With DFT (r2SCAN), we obtain for Li2PbCdO4 in I-42m a r²SCAN bandgap excluding SOC of 1.12 eV.

Calculations on CuP10 in P-1 with DFT (r2SCAN) yield a r²SCAN bandgap excluding SOC of 1.16 eV.

With DFT (r2SCAN), we obtain for Li3Sc3SiS8 in R-3m a r²SCAN bandgap excluding SOC of 1.02 eV.

With DFT (r2SCAN), we obtain for BaGaPaO5 in C2/c a r²SCAN bandgap excluding SOC of 3.70 eV.

With DFT (r2SCAN), we obtain for Sc(TeO3)F in Pnna a r²SCAN bandgap excluding SOC of 3.74 eV.

With DFT (r2SCAN), we obtain for Cs6PbCl8 in R-3 a r²SCAN bandgap excluding SOC of 4.93 eV.

Calculations on CsNaThBr6 in P-31c with DFT (r2SCAN) yield a r²SCAN bandgap excluding SOC of 4.58 eV.

With DFT (r2SCAN), we obtain for BaSr2WN4 in Pmn21 a r²SCAN bandgap excluding SOC of 2.47 eV.